* Br2I6NbTa in C2, no. 5, +0.75% uniaxial strain along [010]: LDA calculated smallest direct gap 0.311 eV
* BrINa2 in Imma, no. 74: PBEsol volume 29.4 Å³/atom